Calculated properties

crystal	symmetry	system	functional	remark	m$_e$* [m0]
tetragonal LiYO$_2$	I4$_1$/amd	in the LiInO$_2$ lattice	DFT-LDA	-	0.77
Al$_2$SeS	-	2D sheet, biaxial in-plane strain ε = +1.5%	GGA-PBEsol	-	0.47
InGaSe2	-	sheet, on the lattice of InGaS2	GGA-PBEsol	doubtful	0.47
orthorhombic FeS$_2$	Pnnm	in the FeSe$_2$ lattice	GGA-PBEsol	-	1.54